Computed values

According to rev-vdW-DF2, the band of the scissor of AsH2 bonded to Si (one mode per cell) at the reacting site after the step AsH3(g) → AsH2* + H* (at two bonded surface atoms (bare Si and bare Si)) on otherwise H-covered Si(110) (1.3 nm² cell) (remark: the product may have lower forms) has an ω_harm of 941 cm-1.

According to DFT-PBEsol, the band of the bend of OH bonded to Hf and Si (mixed with the wag of NH2 bonded to Hf and N; 2 modes per cell) at the reacting site after the step O-HfCl3* + N2H4 → O-HfCl2(NHNH2)* + HCl (earlier: HfCl4 binds at O-H and loses Cl as HCl) on alpha-cristobalite SiO₂ (101) surface carrying 4.9 × 10¹⁴ single silanols/cm² (in-plane cell area of 1.6 nm²) (remark: such values missed their lab check in r2SCAN+rVV10; the product may have lower forms) has an ω_harm (intensity-weighted mean) of 1048 cm-1.

At the ωB97X-D3(BJ) level, gaseous InH2Cl⁺ (doublet, cation of: chlorodihydridoindium) shows a mode 1 harmonic frequency (6 modes sorted low to high) of 187 cm-1, a mode 2 harmonic frequency (6 modes sorted low to high) of 396 cm-1, a mode 3 harmonic frequency (6 modes sorted low to high) of 433 cm-1, a mode 4 harmonic frequency (6 modes sorted low to high) of 461 cm-1, a mode 5 harmonic frequency (6 modes sorted low to high) of 535 cm-1 and a mode 6 harmonic frequency (6 modes sorted low to high) of 2054 cm-1.

According to DFT-PBEsol, the band of the bend of OH bonded to two Al (the 4th highest in wavenumber of 4 such; one mode per cell) at the reacting site after the step O-H* + O-HfCl3* → (O)2HfCl2* + HCl (earlier: HfCl4 binds at O-H and loses Cl as HCl) on OH-terminated α-Al₂O₃(0001) with 15.3 bridging OH nm⁻² (in-plane cell area of 1.4 nm²) (remark: such values missed their lab check in r2SCAN+rVV10; the product may have lower forms; less sure, as it couples to atoms that were held) has an ω_harm of 767 cm-1.

According to HSE06 at r2SCAN's lattice, a Ti_Si-Nᵢ pair in 4H-SiC in P6₃mc, no. 186 (4H polytype, charge -1, Cs symmetry, local vibrational mode: the 2nd highest of 4, an asymmetric Si-N-Ti stretch) has a harmonic vibrational wavenumber of 1035 cm-1.

At the PBEsol at r2SCAN's lattice level, the point defect Mg_Si in β-Si₃N₄ in P6₃/m, no. 176 (charge -1, Cs symmetry, local vibrational mode: the 2nd highest of 3, mostly of atoms other than the defect's Mg) shows a harmonic vibrational wavenumber of 1173 cm-1.